Calculated properties

As measured, VFe (CuZn type, Pm-3m) has a saturation moment per atom of 0.49 μB (0 K, ordered state). PBEsol gives tetragonal VFe (space group P4/mmm, tetragonal) a magnetic moment of 0.79 μB per atom.
PBEsol predicts that cubic FeIr$_3$ (space group Pm$\bar{3}$m, cubic) (ε_[110] = +1.5%, uniaxial) has a magnetic moment of 0.00 μB per atom.
r2SCAN gives LaY2Co4Ga2 (space group C2/m) a magnetic moment of 0.57 μB per atom.
PBEsol+SOC gives Fe2Pt (space group P-3m1) (at 20 GPa) a magnetic moment of 1.93 μB per atom.
r2SCAN-L gives VFe2Pt2 (space group C2/m) (+2% uniaxial strain along [010]) (remark: doubtful) a magnetic moment of 0.88 μB per atom.
r2SCAN gives Fe2Cr3O12 (space group P21/c) (remark: not the ground state) a magnetic moment of 0.59 μB per atom.
MN15-L gives trigonal Fe$_6$PtNi$_2$ (space group P$\bar{3}$m1, trigonal) a magnetic moment of 2.17 μB per atom.
v2-sregTM gives rhombohedral VGaO$_3$ (space group R3c, rhombohedral) (constrained to the AlGaO$_3$ lattice) a magnetic moment of 0.40 μB per atom.
HSE06 gives tetragonal Co$_4$Ni$_4$N (space group I4/mmm, tetragonal) (ε_[001] = +3.6%, uniaxial) a magnetic moment of 1.21 μB per atom.
r2SCAN predicts that Co4ZnSi3 (space group R3) (-2.4% biaxial strain in the (0001) plane, other dimensions held) has a magnetic moment of 0.26 μB per atom.
r2SCAN+D3(BJ)-ATM predicts that Ba2RuZnO6 (space group Fm-3m) (remark: not the ground state) has a magnetic moment of 0.20 μB per atom.
WC gives Co2AgNi5 (space group P2) (+1.5% biaxial strain in the (001) plane, other dimensions held) a magnetic moment of 0.80 μB per atom.
LDA predicts that tetragonal MnAu$_9$Cu$_2$ (space group P4/mmm, tetragonal) has a magnetic moment of 0.36 μB per atom.
MS1 predicts that monoclinic Ni$_7$Zn$_3$ (space group C2/m, monoclinic) (FM state) has a magnetic moment of 0.28 μB per atom.
PBEsol gives tetragonal CoNi$_3$Pt$_4$ (space group I4/mmm, tetragonal) a magnetic moment of 0.69 μB per atom.
LDA predicts that orthorhombic IrCr$_2$SbO$_8$ (space group Cmmm, orthorhombic) has a magnetic moment of 0.34 μB per atom.